Calculated properties

PBEsol ΔSCF on r²SCAN+rVV10 geometries gives a surface Hf atom (bonded to 6 O, and to S of the adsorbate; 2.0 Å below the adsorbate-free surface's top heavy atom; one of 2 alike) beside the adsorbed product of the step OH* + EtSH → SEt* + H2O on hydroxylated (-111) face of monoclinic-phase HfO2 bearing 2.3 terminal and 2.3 bridging OH groups per square nanometer (surface coverage 0.76 nm⁻²) (remark: its lab check passed, but had no case like this; its calibration, in a metal, may not carry over; the product may have lower forms; less sure for a transition metal in a compound) a core-level Hf 4f7/2 binding energy (from the vacuum level of the adsorbate-free surface, calibrated to one measured line) of 20.94 eV.